First-principles data

transition-state theory on optB88-vdW//r²SCAN+rVV10 predicts that the reaction [C2H5O]* + HfCl4 → Cl* + [C2H5O]HfCl3 at a full inhibitor layer of ethanol (bound by EtOH → C2H5O* + ½ H2; 6.7 per nm²) on pristine TiN(100) (10 Pa gas pressure, 1.78 nm² cell) (remark: not checked against measurements; from a constrained structure, not a true saddle; in the adsorbed product the ligand only bridges to the surface; the constraint may raise the top; with estimated vibrations) has a log10 of the net rate per site in s⁻¹, ignoring competing reactions (150 °C) of -17.7, a log10 of the net rate per site in s⁻¹, ignoring competing reactions (250 °C) of -14.4 and a log10 of the net rate per site in s⁻¹, ignoring competing reactions (350 °C) of -12.0.

transition-state theory on HSE06-D3(BJ)//r²SCAN+rVV10 gives the reaction N-[C2H6ClSi]* + HfCl4 → N-HfCl3* + [C2H6ClSi]Cl at a full inhibitor layer of dichlorodimethylsilane (bound by SiMe2Cl2 + H* → SiC2H6Cl* + HCl; 2.6 per nm²) on non-crystalline Si3N4 with 4.3 surface NH2 and 4.3 surface NH per square nanometer (10 Pa gas pressure, 1.16 nm² cell) (remark: not checked against measurements; a higher saddle may lie on the way; its edge-sharing tetrahedra may be unusually reactive; one patch of a glass that a learned potential made; the slab has a lower form; with estimated vibrations) a log10 of the net rate per site in s⁻¹, ignoring competing reactions (150 °C) of -29.9, a log10 of the net rate per site in s⁻¹, ignoring competing reactions (250 °C) of -24.7 and a log10 of the net rate per site in s⁻¹, ignoring competing reactions (350 °C) of -21.1.

transition-state theory on optB88-vdW//r²SCAN+rVV10 predicts that the reaction [C5H5N]* + Ru(chd)(CO)3 → [C5H5N]Ru(chd)(CO)2* + CO (Ru(chd)(CO)3 = tricarbonyl(1,3-cyclohexadiene)ruthenium) at a full inhibitor layer of pyridine (bound by pyridine → pyridine*; 2.5 per nm²) on bare Ru(0001) (1.57 nm² cell, gas at 10 Pa) (remark: not checked against measurements; with estimated vibrations) has a log10 of the net rate per site in s⁻¹, ignoring competing reactions (150 °C) of -14.1, a log10 of the net rate per site in s⁻¹, ignoring competing reactions (250 °C) of -12.2 and a log10 of the net rate per site in s⁻¹, ignoring competing reactions (350 °C) of -10.8.

transition-state theory on optB88-vdW//r²SCAN+rVV10 predicts that the reaction O-H* + Hf(NMe2)4 → O-Hf(NMe2)3* + HNMe2 (Hf(NMe2)4 = tetrakis(dimethylamido)hafnium) at a full inhibitor layer of butyl(dimethylamino)dimethylsilane (bound by SiMe2(nBu)(NMe2) + H* → SiC6H15* + C2H7N; 2.1 per nm²) on amorphous SiO2 surface with an OH density of 4.1 nm⁻² (10 Pa gas pressure, 1.45 nm² cell) (remark: not checked against measurements; from a constrained structure, not a true saddle; one patch of a glass that a learned potential made; the slab has a lower form; the true top may be higher; with estimated vibrations) has a log10 of the net rate per site in s⁻¹, ignoring competing reactions (150 °C) of -6.1, a log10 of the net rate per site in s⁻¹, ignoring competing reactions (250 °C) of -6.0 and a log10 of the net rate per site in s⁻¹, ignoring competing reactions (350 °C) of -5.9.